First-principles data

We ran r2SCAN on RbLiHfSe3 in Cmcm and found that its formation energy is -1.6 eV per atom. We ran r2SCAN on ClI₂La₂N in Ibam, #72 and found that its formation energy is -2.1 eV per atom. We ran r2SCAN on TiMnCo3Sn in P3m1 and found that its formation energy is -0.3 eV per atom. We ran r2SCAN+rVV10 on KTlWO4 in P212121 and found that its formation energy is -2.1 eV per atom.